First-principles data

Li6YLuSb4 in C2/m, #12; DFT (r2SCAN); average of the 10 shortest interatomic distances from the Sb site: 2.996 Å